r2SCAN+D3(BJ) run on SnHgSe2 (tin mercury selenide) (space group R3m) finished: lattice constant a = 4.200 Å, lattice constant c = 23.68 Å, density = 6.572 g/cm³, mean distance to the nearest neighbour = 2.676 Å, mean spacing of the layers = 7.893 Å
r2SCAN meta-GGA run on YCoAl5 intermetallic (space group P4/mmm), Zn at the Al position (12-fold site), 1 in 20 finished: lattice constant a = 4.177 Å, lattice constant c = 6.826 Å, mean distance from the doped site to its 12 nearest neighbours = 2.971 Å, change in volume per atom = -0.299 %